formula & symmetry & system & theory & remark & result & observed \\
\hline
Mg4Se3Te & P3m1 & - & DFT (PBEsol) & - & computed band gap E$_{g}$ 1.59 eV & - \\
WMoO$_{4}$ & P2$_{1}$/c & - & PET-MAD-S 1.6 (machine-learned potential) & - & volume per atom 11.0 Å³/atom & - \\
AuInO$_{2}$ & R$\bar{3}$m & - & DFT (PBEsol) & - & B$_{0}$ 136 GPa & - \\
Pb$_{3}$Ge$_{7}$ & Cm & cell parameters taken from Sn$_{3}$Ge$_{7}$ & DFT (PBE) & - & electronic density of states near the Fermi level (within about 0.2 eV) 0.104 states/eV per atom & - \\
Li$_{2}$AuAs & Fm$\bar{3}$m & - & SevenNet-0 (machine-learned potential) & - & volume per atom 15.7 Å³/atom & - \\
Sc$_{3}$Zn & Pm$\bar{3}$m & - & PW91 & - & electronic density of states near the Fermi level (within about 0.2 eV) 1.380 states/eV per atom; Fermi-surface average of v$_{F}$ 1.780 10⁵ m/s & - \\
Co$_{2}$NiCu & Pmm2 & ε$_{biax}$ = -1.2% in the (001) plane & DFT (PBEsol) & - & volume per atom 10.5 Å³/atom & - \\
Zn2Cl3Br & P-6m2 & - & PBEsol+D3(BJ) & - & volume per atom 24.6 Å³/atom & - \\
CsH$_{2}$PO$_{4}$ & P2$_{1}$/m & [001]–[010] shear strain: +2.25% & LAK & doubtful & orientationally averaged effective hole mass (harmonic average) 5.501 m₀ & - \\
Ga$_{4}$PN$_{3}$ & P$\bar{4}$3m & ε$_{biax}$ = +1% in the (111) plane & DFT (PBEsol) & - & lattice constant a 4.765 Å; calculated density 5.401 g cm⁻³; average nearest-neighbour interatomic distance 2.035 Å; minimum distance from Ga to its nearest neighbors 2.007 Å; first-shell Ga bond distance (max.) 2.226 Å; ε$_{zz}$ (z normal to the (111) plane) -0.528 % & - \\
GeScSbSe$_{4}$ & I$\bar{4}$m2 & +1.2% uniaxial strain parallel to [001] & DFT (PBEsol) & - & ΔE vs. the undeformed cell 1.337 meV atom⁻¹; uniaxial normal stress (compression negative) 1.448 GPa & - \\
Sn$_{4}$S$_{3}$Se$_{4}$Te & P3m1 & +3% uniaxial strain parallel to [0001] & r2SCAN+D3(BJ) & - & average transverse strain -0.194 % & - \\
TaMo$_{3}$S$_{6}$Se$_{2}$ & Pm & - & PBE+D3(BJ) & - & minimum distance from Ta to its nearest neighbors 2.433 Å; first-shell Ta bond distance (max.) 2.564 Å & - \\
Rb$_{2}$Na$_{2}$OBr$_{2}$ & I4/mmm & - & PBE+D3(BJ) & doubtful & orientationally averaged effective hole mass (harmonic average) 1.264 m₀ & - \\
SnSiO$_{4}$ & P2 & - & revPBE+D3(BJ) & - & electron effective mass m* 0.49 m₀ & - \\
zincblende GaN & - & - & DFT (PBE) & - & static dielectric constant κ 11.2 & static permittivity = 9.4 (zincblende, 300 K) \\
GeSi$_{3}$ & P3m1 & ε$_{biax}$ = +2% in the (10$\bar{1}$0) plane & DFT (LDA) & - & ΔE vs. the undeformed cell 10.13 meV atom⁻¹; direction-averaged in-plane stress σ$_{ip}$ (positive for tension) 3.877 GPa & - \\
BaCuNiP$_{2}$ & I$\bar{4}$m2 & - & DFT (PBE) & - & volume per atom 19.1 Å³/atom & - \\
GaBP$_{2}$ & P$\bar{4}$m2 & - & rSCAN & - & electron effective mass m* 0.26 m₀ & - \\
arsenopyrite-type FeSbS & - & - & optB88-vdW & - & computed minimum vertical band gap 0.650 eV & - \\
CaNiO2 & R-3m & - & MACE-MPA-0 (machine-learned potential) & - & elastic stiffness coefficient c$_{44}$ 87.25 GPa; Voigt-Reuss-Hill Poisson ratio ν$_{VRH}$ 0.247; longitudinal wave speed c$_{L}$ in a polycrystal 7.497 km/s; transverse sound velocity v$_{t}$ of the polycrystalline aggregate 4.344 km/s; Θ$_{D}$ (elastic) 635.3 K & - \\
Nb2W2SSe7 & Pm & -2% biaxial strain in the (001) plane & PBE+D3(BJ) & - & electronic density of states near the Fermi level (within about 0.4 eV) 0.462 states/eV per atom; ΔE vs. the undeformed cell 11.74 meV atom⁻¹; direction-averaged in-plane stress σ$_{ip}$ (positive for tension) -4.709 GPa & - \\
spinel Sn$_{2}$SiN$_{4}$ & - & - & DFT (r2SCAN) & - & calculated density 6.700 g cm⁻³; average nearest-neighbour interatomic distance 1.923 Å; lattice constant a 8.607 Å; mean bond length between the Sn site and its 6 nearest neighbours 2.176 Å & - \\
AgNiAsCl & R3m & - & WC & doubtful: it includes the strain energy of another functional's geometry & E$_{form}$ -0.14 eV atom⁻¹ & - \\